Calculated properties

Formula & Space group & System & Functional & Remark & Result \\
\hline
CsClF (110) surface & I4/mmm & 9.0 Å film & HSE & - & electron affinity χ 2.22 eV \\
Ga$_6$PAs$_5$ (100) surface & C2 & 6.0 Å film & PBEsol+D3(BJ) & - & electron affinity χ 4.85 eV \\
Ca2AgCu4Ga3 & C222 & Al substituting for Ga (5-fold site), 1 in 9 & HSE & - & electronic density of states near the Fermi level (within about 0.4 eV) 0.360 states/eV per atom \\
Ta$_2$VO$_6$ & P4$_2$/mnm & Ru substitutional on vanadium (Ru$_\text{V}$), 1 in 4 & r²SCAN & not the ground state & a-axis lattice constant 4.793 angstrom; c lattice constant 9.035 angstrom; doped-site bond distance d$_{avg}$, averaged over the 6 nearest neighbours 2.103 angstrom; volumetric strain based on volume per atom 0.052 % \\
Na$_2$TlPO$_4$ (100) surface & I$\bar{4}$2m & 5.6 Å film & HSE & - & theoretical E$_g$ 4.41 eV \\
Ti$_4$Pd$_5$Zn & P4/mmm & neutral Zn-on-Ti antisite (Zn$_\text{Ti}$) (site 1 of 2), 40-atom cell, from the pure elements & r²SCAN & - & formation enthalpy -0.18 eV \\
MgHgZn2Se3S & Cm & - & HSE & - & volume 24.6 Å³ per atom \\
ordered Mg$_6$ZnIn$_{0.5}$Ga$_{1.5}$ & P$\bar{6}$ & - & DFT-LDA & - & formation energy per atom -0.13 eV atom⁻¹ \\